We ran HSE12s on the Sn3Sb2Se6 (10-11) surface (P-31m, #162) (film 9.3 angstroms in thickness) and found that its calculated lowest direct band-gap energy E_dir is 0.977 eV. When the SrSeO3 (001) surface (P21/m, #11) (film 12.5 angstroms in thickness) is calculated with hybrid DFT (HSE06), the ionisation energy is 6.4 eV. We ran DFT-LDA on GeSb4STe6 (P-3m1, #164) and found that its calculated largest gap near EF is 0.229 eV and its calculated energy gap between occupied and unoccupied states is 0.229 eV. When ScTaGa (P4/nmm, #129) is calculated with LAK, the density of electronic states g(E) within roughly 0.4 eV on either side of the Fermi level is 0.524 states/eV per atom.